LaF3(0001), reaction La* + 3 F* → La vacancy + LaF3(g) at a top La atom (originally bonded to 9 F), 1.33 nm² cell / ωB97M-V//r2SCAN+rVV10 (remark: not checked against measurements) / desorption energy of the etch product: 6.50 eV
the gas-phase reaction Ge(vinyl)Cl3 → GeHCl3 + C2H2 / transition-state theory on r2SCAN-D4//PBE0-D3(BJ) (remark: not checked against measurements) / log10 of the high-pressure rate constant in s⁻¹ (200 °C): -29.9 / log10 of the high-pressure rate constant in s⁻¹ (300 °C): -22.3 / log10 of the high-pressure rate constant in s⁻¹ (400 °C): -17.0
amorphous SiO2 with 4.1×10¹⁴ OH/cm², reaction O-[C5H15N2Si]* + MoCl5 → O-MoCl4* + [C5H15N2Si]Cl at a full inhibitor layer of tris(dimethylamino)(methyl)silane (bound by SiMe(NMe2)3 + H* → SiC5H15N2* + C2H7N; 1.4 per nm²), 1.45 nm² periodic slab model / HSE06-D3(BJ)//r2SCAN+rVV10 (remark: not checked against measurements; its electronic state is in doubt; one patch of a glass that a learned potential made; the adsorbed precursor is ionized, so this holds only at about one per cell; the slab has a lower form) / activation barrier (from the adsorbed state): 1.95 eV
amorphous indium gallium zinc oxide with an atomic ratio of In:Ga:Zn = 1:1:2, Ga atom (with a share of the trapped electrons; neighbours O at 1.86, 1.93 and 1.99 Å; nearest metal Zn at 2.39 Å; 4.5 Å from the defect) at an O vacancy holding one H (charge -1; as H on metal; the missing O was bonded to 1 Ga and 2 Zn; nearest metals Zn at 1.6 Å, Zn at 1.9 Å, Ga at 2.0 Å, Zn at 2.9 Å and Ga at 3.3 Å) / LAK ΔSCF on r2SCAN geometries (remark: not checked against measurements; a learned potential made the glass; it may ionize in a larger cell; metals trap two of the electrons, and in HSE06 such forms are almost never as stable as charge +1; without the cell's charged background, about 0.2 eV higher per unit of positive charge) / core-level Ga 2p binding-energy shift (relative to its element's mean in the defect-free film): -0.78 eV
(10-10) face of beta-Si3N4 bearing 4.5 NH2 and 4.5 NH species per square nanometre, surface N atom (bonded to 2 H and Si; accepting an H bond from N, donating an H bond to N; level with the surface's top heavy atom; one of 6 alike) / HSE06 ΔSCF on r2SCAN+rVV10 geometries (remark: its lab check passed, but had no case like this) / core-level N 1s binding energy (from the vacuum level, calibrated to one measured line): 402.47 eV / core-level N 1s binding-energy shift (relative to the substrate's own line): 1.07 eV
reduced-density amorphous InGaZnO4 (ρ = 5.24 g cm⁻³), Ga atom (neighbours O at 1.82, 1.84 and 1.86 Å; H at 1.60 Å; nearest metal Ga at 3.09 Å; 1.6 Å from the defect) at an O vacancy holding one H (charge +1; as H on metal; the missing O was bonded to 2 In and 1 Ga; nearest metals Ga at 1.8 Å, In at 2.3 Å, In at 2.4 Å, Ga at 3.3 Å and In at 3.4 Å) / HSE06 ΔSCF on r2SCAN geometries (remark: not checked against measurements; a learned potential made the glass; without the cell's charged background, about 0.2 eV higher per unit of positive charge) / core-level Ga 2p binding-energy shift (relative to its element's mean in the defect-free film): 0.02 eV
As in place of one Al atom 2.1 Å below the Al/Co-terminated CoAl(110) surface / RPBE on rescaled rev-vdW-DF2 geometries (remark: the same calculation in rev-vdW-DF2 missed its lab check on pure metals) / substitution energy (As taken from gaseous AsH3 minus 3/2 H2, Al returned to solid Al): 0.58 eV / segregation energy (from the like site 4.1 Å deep, negative if this site is favored): -0.43 eV
alpha-beryllium oxide, oxygen-site boron / hybrid DFT (HSE06) (remark: an unsure finite-size correction; the host's gap may be too narrow) / transition level above valence band (+5/+3): 2.00 eV / transition level below conduction band (+5/+3): 7.56 eV